Computed values

With r2SCAN, we obtain for Y4As3 [R-3m] a heat of formation of -1.51 eV per atom.